Computed values

At the r2SCAN on PBEsol geometries level, a random distribution of I on the Al sublattice of Al (Fm-3m, #225) (concentration of 2.9 per 100 host sites) (remark: many defects may have changed form on relaxing; a cell changed shape, which a film might not allow) shows an estimated relative weight of Al states in the Fermi-level PDOS of 94 % and an estimated relative weight of I states in the Fermi-level PDOS of 6 %. At the r2SCAN on PBEsol geometries level, randomly placed Ru atoms on Mo sites in Mo (Im-3m) (3.0 per 100 lattice sites) shows an estimated relative weight of Mo states in the Fermi-level PDOS of 92 % and an estimated relative weight of Ru states in the Fermi-level PDOS of 8 %. At the r2SCAN on PBEsol geometries level, a random distribution of Sb on the Al sublattice of NiAl (Pm-3m, #221) (6% of Al sites, equivalent to 2.8 per 100 total lattice sites) shows an estimated relative weight of Ni states in the Fermi-level PDOS of 90 %, an estimated relative weight of Al states in the Fermi-level PDOS of 8 % and an estimated relative weight of Sb states in the Fermi-level PDOS of 1 %.